First-principles data

1. Zn3Ag2Ni (space group P4/mmm): r²SCAN (remark: doubtful) orientationally averaged unscreened plasma frequency 7.794 eV, free-carrier plasma energy in the ab plane 7.871 eV
2. CdLiCsSe2 (space group I-4m2): LDA (remark: doubtful: it includes the strain energy of another functional's geometry) ΔEf -1.1 eV/atom
3. Ni3ScB2 (space group P6/mmm): HISS DOS within ~0.4 eV of EF 0.387 states/eV per atom, highest zone-center phonon frequency of the computed cell 688.4 cm-1
4. PdPt2LaSi2 (space group P-3m1): MACE-MPA-0 (machine-learned potential) ΔEf -1.0 eV/atom
5. YNbO4 (space group F-43m): PBEsol (remark: without LO-TO splitting) maximum zone-center phonon frequency (no LO-TO splitting) 951 cm-1; vs expt.: YNbO4 (M fergusonite (monoclinic), C2/c): highest zone-centre phonon = 832 cm⁻¹ (Raman-active modes only, Raman spectroscopy)
6. Ca2SrBaP2O (space group I4mm), uniaxial strain ε = +1% along [001]: HISS computed bandgap energy 1.8 eV
7. Cd3Mg2S5 (space group R-3m), +1% equibiaxial strain in (10-10): r²SCAN a-axis lattice constant 3.779 angstrom, unit cell dimension c 46.94 angstrom, density ρ 4.647 g/cm^3, mean nearest-neighbour (NN) spacing 2.659 angstrom, shortest Mg–neighbor distance in the first coordination shell 2.624 angstrom, longest Mg–neighbour distance in the first coordination sphere 2.652 angstrom
8. LaAl3 (space group Pm-3m): MS2 computed bandgap energy 0.0 eV
9. Sn2Rh (space group Fm-3m), +2% equibiaxial strain in (001): rev-vdW-DF2 DOS within ~0.2 eV of EF 0.455 states/eV per atom, average electron speed at the Fermi level 7.294 10⁵ m/s, energy difference ΔE with respect to the unstrained lattice 7.824 meV per atom, mean in-plane normal stress in the tension-positive convention 2.674 GPa
10. GaInNa2H4 (space group Amm2), uniaxial [001] strain of +2.4%, laterally clamped: PET-OMat-S (machine-learned potential) lowest zone-center optical phonon frequency (negative if imaginary) 46.21 cm-1
11. Zn7CdSe2Te6 (space group Pmm2), -1.6% equibiaxial strain in (010): r²SCAN a-axis lattice constant 4.217 angstrom, unit-cell edge length b 8.691 angstrom, unit cell dimension c 11.90 angstrom, density ρ 5.687 g/cm^3, mean nearest-neighbour (NN) spacing 2.579 angstrom, shortest Cd–neighbor distance in the first coordination shell 2.765 angstrom
12. PbZrSr2O6 (space group P21/c): r²SCAN highest zone-center phonon frequency of the computed cell 712.5 cm-1, mixing energy relative to SrZrO3 and SrPbO3 in the Pnma structure 0.304 meV per atom